First-principles data

Crystal & System & Functional & Length of its Al-Al bond to the surface (before the kick) [Å] & Mean aluminum-fluorine bond length to the surface before the kick [angstrom] & Length of the group's internal Al-F bond before the kick [angstrom] & Group Bader charge q$_{Bader}$ before recoil [e] & Atoms-in-molecules (AIM) charge on the kicked Al before the impulse [e] & avg. Bader charge (bonded Al neighbors, pre-kick) [e] \\
\hline
initially clean Al(111) surface with F at a coverage of 14.5 × 10¹⁴ cm⁻² & recoil ejection of AlF from the surface, kick along the outward normal to the group AlF as a whole, which has 1 Al-Al and 4 Al-F bonds to the surface and whose Al lies 1.46 Å below the highest atom, 0.83 nm² cell at 0 K & DFT-r2SCAN & 2.83 & 1.81 & 1.64 & 1.70 & 2.53 & 2.55 \\